At the DD-r2SCAN level, Mn_Hf in ordered Hf0.5Zr0.5O2 (Pc) (atomically ordered alloy, global-minimum geometry for each charge state q) (remark: the supercell may bias an open shell's anisotropy; not checked against measurements) shows a formation energy shift per percent of tensile biaxial (001) strain, q = -2, at E_F = E_V of -62 meV/% and a slope of defect formation energy vs. tensile strain, uniaxial stress along [100], charge -2, Fermi level at the valence band edge of 25 meV/%.
At the DFT (r2SCAN) level, the Mg_Si-O_N complex in beta-Si3N4 (P63/m) (most stable configuration of each charge state) (remark: the supercell may bias an open shell's anisotropy; not checked against measurements) shows a formation energy sensitivity to equibiaxial tensile strain in the (001) plane for the defect with charge 0, ∂E_form/∂ε of -223 meV/%, a lowest slope of formation energy vs. tensile strain among defect orientations, uniaxial stress along [100], charge 0 of -79 meV/% and a dE_f/dε for uniaxial stress ∥ [100] (ε > 0 in tension, q = 0, max. over orientations) of -52 meV/%.
According to DFT (r2SCAN), Au on Zr's site in monoclinic ZrO2 (P21/c) (in its lowest form at each charge) (remark: the supercell may bias an open shell's anisotropy; not checked against measurements) has a formation energy shift per percent of tensile biaxial (001) strain, q = +2, at E_F = E_V of 87 meV/% and a slope of defect formation energy vs. tensile strain, uniaxial stress along [100], charge +2, Fermi level at the valence band edge of 71 meV/%.
At the hybrid DFT (HSE06) level, B on Si's site next to a vacancy of O in HfSiO4 (I41/amd) (in its lowest form at each charge) (remark: the supercell may bias an open shell's anisotropy; not checked against measurements) shows a formation energy shift per percent of tensile biaxial (001) strain, q = +2, at E_F = E_V of 3 meV/%, a strain sensitivity of the defect formation energy under [100] uniaxial tensile stress, signed minimum over orientations (q = +2, Fermi level at VBM) of -71 meV/% and a formation energy change per unit tensile strain under [100] uniaxial stress, highest value over orientations, q = +2, E_F at the valence band maximum of 73 meV/%.
At the DD-r2SCAN level, Cu_Sn in tetragonal rutile SnO2 (most stable configuration of each charge state) (remark: the spin is unsure; the supercell may bias an open shell's anisotropy; not checked against measurements) shows a formation energy sensitivity to equibiaxial tensile strain in the (001) plane for the defect with charge 0, ∂E_form/∂ε of 68 meV/% and a dE_f/dε (uniaxial stress ∥ [100], tensile ε > 0, q = 0) of 14 meV/%.
According to hybrid DFT (HSE06), N on O's site in bixbyite In2O3 (Ia-3) (in its lowest form at each charge) (remark: the supercell may bias an open shell's anisotropy; not checked against measurements) has a min. slope of formation energy vs. (001) biaxial tensile strain across orientational variants of the defect, charge 0 of -47 meV/%, a largest (most positive or least negative) strain derivative of the formation energy among defect orientations, (001) biaxial tension, q = 0 of -7 meV/%, a lowest slope of formation energy vs. tensile strain among defect orientations, uniaxial stress along [110], charge 0 of -32 meV/% and a dE_f/dε for uniaxial stress ∥ [110] (ε > 0 in tension, q = 0, max. over orientations) of 2 meV/%.
At the DFT (r2SCAN) level, N on O's site next to Sn on Ga's site in InGaZnO4 (P2/m) (with its cations ordered, in its lowest form at each charge) (remark: the supercell may bias an open shell's anisotropy; not checked against measurements) shows a formation energy shift per percent of tensile biaxial (001) strain, q = +1, at E_F = E_V of 0 meV/% and a slope of defect formation energy vs. tensile strain, uniaxial stress along [100], charge +1, Fermi level at the valence band edge of -6 meV/%.
At the DD-r2SCAN level, Pt_Mg in B1 MgO (most stable configuration of each charge state) (remark: the supercell may bias an open shell's anisotropy; not checked against measurements) shows a formation energy sensitivity to equibiaxial tensile strain in the (001) plane for the defect with charge 0, ∂E_form/∂ε of -119 meV/% and a dE_f/dε (uniaxial stress ∥ [110], tensile ε > 0, q = 0) of -56 meV/%.
At the DFT (r2SCAN) level, the C_Si-V_O complex in alpha-quartz SiO2 (most stable configuration of each charge state) (remark: the supercell may bias an open shell's anisotropy; depends on the cell's size; not checked against measurements) shows a formation energy shift per percent of tensile biaxial (001) strain, q = -1, at E_F = E_V of -15 meV/%, a strain sensitivity of the defect formation energy under [100] uniaxial tensile stress, signed minimum over orientations (q = -1, Fermi level at VBM) of -77 meV/% and a formation energy change per unit tensile strain under [100] uniaxial stress, highest value over orientations, q = -1, E_F at the valence band maximum of 30 meV/%.
According to hybrid DFT (HSE06), Tc on Ga's site in β-Ga2O3 (C2/m) (in its lowest form at each charge) (remark: the supercell may bias an open shell's anisotropy; not checked against measurements) has a formation energy shift per percent of tensile biaxial (001) strain, q = +1, at E_F = E_V of -56 meV/% and a slope of defect formation energy vs. tensile strain, uniaxial stress along [100], charge +1, Fermi level at the valence band edge of -5 meV/%.
At the DD-r2SCAN level, the V_O-V_O complex in α-Al2O3 (R-3c) (most stable configuration of each charge state) (remark: the supercell may bias an open shell's anisotropy; not checked against measurements) shows a formation energy shift per percent of tensile biaxial (001) strain, q = +1, at E_F = E_V of 97 meV/%, a strain sensitivity of the defect formation energy under [100] uniaxial tensile stress, signed minimum over orientations (q = +1, Fermi level at VBM) of 24 meV/% and a formation energy change per unit tensile strain under [100] uniaxial stress, highest value over orientations, q = +1, E_F at the valence band maximum of 54 meV/%.
According to hybrid DFT (HSE06), N on O's site next to N on O's site in hexagonal La2O3 (P-3m1) (in its lowest form at each charge) (remark: the supercell may bias an open shell's anisotropy; not checked against measurements) has a formation energy shift per percent of tensile biaxial (001) strain, q = +2, at E_F = E_V of -104 meV/%, a strain sensitivity of the defect formation energy under [100] uniaxial tensile stress, signed minimum over orientations (q = +2, Fermi level at VBM) of -33 meV/% and a formation energy change per unit tensile strain under [100] uniaxial stress, highest value over orientations, q = +2, E_F at the valence band maximum of -8 meV/%.
According to DFT (r2SCAN), Hf_Y in cubic Y2O3 (Ia-3) (most stable configuration of each charge state) (remark: the supercell may bias an open shell's anisotropy; not checked against measurements) has a min. slope of formation energy vs. (001) biaxial tensile strain across orientational variants of the defect, charge 0 of 44 meV/%, a largest (most positive or least negative) strain derivative of the formation energy among defect orientations, (001) biaxial tension, q = 0 of 54 meV/%, a lowest slope of formation energy vs. tensile strain among defect orientations, uniaxial stress along [110], charge 0 of 0 meV/% and a dE_f/dε for uniaxial stress ∥ [110] (ε > 0 in tension, q = 0, max. over orientations) of 41 meV/%.
At the DFT (r2SCAN) level, the V_O-V_O complex in m-HfO2 (most stable configuration of each charge state) (remark: the supercell may bias an open shell's anisotropy; not checked against measurements) shows a formation energy shift per percent of tensile biaxial (001) strain, q = -1, at E_F = E_V of -21 meV/% and a slope of defect formation energy vs. tensile strain, uniaxial stress along [100], charge -1, Fermi level at the valence band edge of -56 meV/%.
According to hybrid DFT (HSE06), the N_As-V_As complex in zinc-blende GaAs (most stable configuration of each charge state) has a biaxial strain coefficient of the defect formation energy ((001) plane, tensile positive), lowest value over all orientations, charge state +3, Fermi energy at the valence-band edge of -25 meV/%, a biaxial strain coefficient of the defect formation energy ((001) plane, tensile positive), highest value over all orientations, charge state +3, Fermi energy at the valence-band edge of 47 meV/%, a strain sensitivity of the defect formation energy under [110] uniaxial tensile stress, signed minimum over orientations (q = +3, Fermi level at VBM) of -39 meV/% and a formation energy change per unit tensile strain under [110] uniaxial stress, highest value over orientations, q = +3, E_F at the valence band maximum of 27 meV/%.
At the DFT (r2SCAN) level, Cu_Si in Si2N2O (Cmc21) (most stable configuration of each charge state) (remark: the supercell may bias an open shell's anisotropy; not checked against measurements) shows a formation energy shift per percent of tensile biaxial (001) strain, q = -2, at E_F = E_V of -226 meV/% and a slope of defect formation energy vs. tensile strain, uniaxial stress along [100], charge -2, Fermi level at the valence band edge of -111 meV/%.
According to DD-r2SCAN, Ni_Ti in anatase (TiO2) (most stable configuration of each charge state) (remark: the supercell may bias an open shell's anisotropy; not checked against measurements) has a formation energy shift per percent of tensile biaxial (001) strain, q = -1, at E_F = E_V of -109 meV/% and a slope of defect formation energy vs. tensile strain, uniaxial stress along [100], charge -1, Fermi level at the valence band edge of -44 meV/%.
At the HSEsol level, the V_Cu-V_Cu complex in cuprite (Cu2O) (most stable configuration of each charge state) (remark: the supercell may bias an open shell's anisotropy; not checked against measurements) shows a min. slope of formation energy vs. (001) biaxial tensile strain across orientational variants of the defect, charge 0 of 28 meV/%, a largest (most positive or least negative) strain derivative of the formation energy among defect orientations, (001) biaxial tension, q = 0 of 45 meV/%, a lowest slope of formation energy vs. tensile strain among defect orientations, uniaxial stress along [110], charge 0 of -3 meV/% and a dE_f/dε for uniaxial stress ∥ [110] (ε > 0 in tension, q = 0, max. over orientations) of 30 meV/%.